DFT results

| compound | space group | case | method | remark | calculated VBM–CBM gap [eV] |
|---|---|---|---|---|---|
| cubic Au2 Ga3 Zn1 | Pn-3m | - | HSE06 | - | 0.00 |
| triclinic C24H15F6O8PS8 | P-1 | - | LDA | doubtful: the gap is so narrow that the bands may be crossed or inverted | 0.07 |
| rhombohedral As4 S1 Sc4 Zn1 | R3m | uniaxial strain ∥ [11-20]: -0.5% | r2SCAN | - | 1.51 |
| LaCuPb | P63mc | +1.5% biaxial strain in the (10-10) plane, other dimensions held | r2SCAN | - | 0.00 |